non-crystalline SiO$_2$ carrying 4.1 OH per nm² of surface, C atom (in C4H8O; bonded to H, O and C, and to O of the surface) of reacted butanal (inserted into a surface Si-O bond), coverage = 0.69/nm2 by r²SCAN ΔSCF on r²SCAN+rVV10 geometries (remark: its lab check passed, but had no case like this; one small patch, and a learned potential made the glass; the surface is metastable, as it has a lower form; other products may be lower) -> C 1s XPS binding energy referred to the vacuum level of the surface before adsorption and calibrated to a single measured peak 294.02 eV
adsorbate-free Ru (0001) facet, C atom (bonded to 3 H and Si; one of 3 alike) of intact adsorbed SiMe3(NMe2), coverage = 0.99/nm2 by RPBE ΔSCF on r²SCAN+rVV10 geometries (remark: its lab check passed, but had no case like this; the hole is probably overscreened in this small cell; a charge-transfer final state, so the main line may lie higher) -> C 1s core-level binding energy relative to E$_F$ (calibrated against one experimental peak) 285.04 eV
Si(100)-(2×1), with one OH and one H on each dimer, and every OH on the same side of the row, C atom (in C5H9N2, which has no bond to the surface; bonded to H, C and N; one of 2 alike) of reacted 1,3-dimethylimidazol-2-ylidene (turned into C5H9N2 (with H from the slab, with no bond to the surface)), coverage 0.85 per nm² by HSE06 ΔSCF on r²SCAN+rVV10 geometries (remark: other products may be lower; less sure, as electrons probably drifted into a level that the hole pulls down) -> C 1s XPS binding energy referred to the vacuum level of the surface before adsorption and calibrated to a single measured peak 291.79 eV
bare Mo(110), C atom (in C2H4; bonded to 2 H and C, and to 2 Mo of the surface) of the adsorbed product of the step Et* → CH2=CH2* + H* (earlier: Et is adsorbed alone), coverage 0.89 per nm² by PBEsol ΔSCF on r²SCAN+rVV10 geometries (remark: the product may have lower forms) -> C 1s core-level binding energy relative to E$_F$ (calibrated against one experimental peak) 284.12 eV
clean α-Al$_2$O$_3$(0001) surface, C atom (bonded to 3 H and C; C-C 1.52 Å; one of 3 alike) of intact adsorbed W(NtBu)2(NMe2)2, coverage = 0.73/nm2 by r²SCAN ΔSCF on r²SCAN+rVV10 geometries (remark: its lab check passed, but had no case like this) -> C 1s XPS binding energy referred to the vacuum level of the surface before adsorption and calibrated to a single measured peak 290.15 eV
clean amorphous InGaZnO$_4$ surface, C atom (bonded to 2 H and 2 C) of intact adsorbed (3-dimethylaminopropyl)dimethylindium, coverage = 0.86/nm2 by r²SCAN ΔSCF on r²SCAN+rVV10 geometries (remark: its lab check passed, but had no case like this; one small patch, and a learned potential made the glass; partly dissociated, with a bond stretched by over 18%; at best metastable, as a reacted form is lower) -> C 1s XPS binding energy referred to the vacuum level of the surface before adsorption and calibrated to a single measured peak 290.80 eV